First-principles data

Crystal, Symmetry, System, Theory, Remark, Binding energy (positive if they attract) (Fermi level at the host's own trapped hole's level) [eV]
polar orthorhombic hafnia, No. 29, silicon–yttrium defect pair (Si_Hf–Y_Hf), hybrid DFT (HSE06), the host may rearrange around Si_Hf–Y_Hf(+2); the host may rearrange around Y_Hf(+1), 0.46